Computed values

clean Mo(110), surface Mo atom (bonded to 10 Mo, and to W and 2 Cl of the adsorbate; 0.1 Å above the adsorbate-free surface's top heavy atom) beside intact adsorbed WOCl4, adsorbed at an areal density of 0.89/nm² by PBEsol ΔSCF on r2SCAN+rVV10 geometries (remark: its lab check passed, but had no case like this; partly dissociated, with a bond stretched by over 18%; at best metastable, as a reacted form is lower) -> Mo 3d5/2 core-level binding energy (CLBE, Fermi-level reference, aligned to one measured peak) 227.91 eV, molybdenum 3d5/2 core-electron binding energy shift (ΔCEBE) from the same level in the substrate 0.01 eV